Computed values

| Crystal | System | Theory | Remark | out-of-plane IR intensity per cell [km/mol] |
|---|---|---|---|---|
| hydroxylated α-cristobalite SiO₂(101) (single silanols, 4.9 OH/nm²) | band of the scissor of CH2 bonded to two C (one mode per cell) at the reacting site after the step O-H* + SiMe3(NC4H8) → O-SiMe2(NC4H8)* + CH4, 1.6 nm² cell | rev-vdW-DF2 | not checked against measurements; the product may have lower forms | 0.3 |